Calculated properties

Ti4N5 (C2/m, No. 12), spin-orbit: if heavy by phonons alone in r²SCAN, at 300 K => ρ_ph(300 K) from r2SCAN with any SOC correction 56.14 micro-ohm cm, electronic mean free path ℓ at room temperature from r²SCAN, with any spin–orbit coupling correction included 4.4 nm
monoclinic Gd2MoO6, temperature: 300, grain: 20, mass of: Gd, mass: 88.9 by Boltzmann equation in r²SCAN+U, with Gd's mass set to 88.9 (remark: without scattering by spins) => κ_lat,b(300 K) from r²SCAN+U BTE calculations with the mass of one atomic species changed 2.50 W/mK, lattice thermal conductivity along the c axis at room temperature (BTE, r2SCAN+U, one element's mass altered) 3.42 W/mK, orientation-averaged lattice thermal conductivity κ_lat with boundary scattering in 20 nm grains and a modified mass for one element (r²SCAN+U, BTE, T = 300 K) 1.80 W/mK
La4O4Se2S (Amm2, No. 38) by at 0 K, r²SCAN+rVV10 => max. clamped EO coefficient r_ij 10.60 pm/V, highest clamped EO figure of merit n³r 257.8 pm/V, clamped n³r/ε in the optimal direction (ε parallel to the applied field) 19.82 pm/V
BaZnB2O5 (C2, No. 5) by HSE06 => theoretical minimum direct band gap 5.93 eV